First-principles data

| Formula | Space group | Case | Method | Remark | Result |
|---|---|---|---|---|---|
| zinc-blende gallium monophosphide | F-43m, No. 216 | antimony dopant on a gallium site | DD-RSH-CAM | - | shortest Sb–P separation, defect charge -1 2.55 Å; Sb displacement from the ideal lattice site, charge state -1 0.82 Å |
| CH3CHCH adsorbed on Si-terminated CoSi2(111) | - | - | RPBE//rev-vdW-DF2 | the same calculation in rev-vdW-DF2 missed its lab check | formation energy relative to CH4(g) and H2(g) 3.21 eV |
| Ga-N bond breaking by acid hydrolysis (H3O⁺, aqueous) in the Ga(OH)2(H2O)-NHGa(OH)2(H2O) cluster model of GaN | - | 3 extra explicit H2O, [etchant] = 1 M, hydrolysis pathway | LC-ωPBE-D3(BJ)/SMD//B3LYP-D4 | this method missed its lab check; the change with temperature is unreliable; the metal has fewer neighbors than in many solids, so may react far more easily than its film; the metal may hold too few waters; ωB97M-V's barriers on metals are below measured ones; forms with a further bridge, which can be much lower, were left out | log10 k (Eyring, per bond, k in s⁻¹, 80 °C, 1 M etchant) 3.0; log10 k (Eyring, per bond, k in s⁻¹, 160 °C, 1 M etchant) 3.8 |
| ZrS2(1L)/Ga2Se3(1L) stack (polar Ga2Se3, α-In2Se3 prototype) | - | 1×1 on 1×1, polar layer lattice-matched by strain and polarized toward ZrS2, contact on its tetrahedral side | r²SCAN+rVV10 | not checked against measurements; rough, as the gap is nearly or fully closed | interlayer BE 17.47 meV Å⁻²; interlayer separation measured between the facing planes of atoms 3.110 Å; net electron transfer from the polar layer into ZrS2 13.18 ×10¹² cm⁻² |
| gaseous W(O)H⁺ | - | cation of: hydridooxotungsten | ωB97M-V//ωB97X-D3(BJ) | - | ground state multiplicity M 3 |
| a 5-layer stack of WS2 in AbA BcB AbA CaC AcA stacking | - | sites lettered from the bottom, anions in capitals | rev-vdW-DF2 | not checked against measurements | interlayer distance between the facing atomic planes of layers 1 and 2 from the bottom 3.051 Å; interlayer distance between the facing atomic planes of layers 2 and 3 from the bottom 3.050 Å; interlayer distance between the facing atomic planes of layers 3 and 4 from the bottom 3.050 Å; interlayer distance between the facing atomic planes of layers 4 and 5 from the bottom 3.056 Å |
| gaseous Al(EtCp)Cl2 | - | - | PBE0-D3(BJ) | - | molecular dipole moment 4.23 D; E_HOMO -7.23 eV; computed HOMO/LUMO gap, ΔE(H-L) 6.43 eV; vibrational zero-point energy 378.9 kJ/mol; standard entropy S° at 298 K 441 J/(mol K) |
| tetragonal (P42/nmc) ZrO2 with Sc on 6.25% of the cation sites and compensating vacancies on 1.56% of the O sites | - | clamped to the polar phase's (111) plane at -1% biaxial strain, in its own lowest orientation, one quasi-random Zr30Sc2O63 cell | r²SCAN+rVV10 | - | effective number of nearest neighbors of Sc 6.3; average bond length of Sc 2.146 Å; effective number of nearest neighbors of Zr 6.8; average bond length of Zr 2.156 Å; effective number of nearest neighbors of O 3.4; average bond length of O 2.155 Å |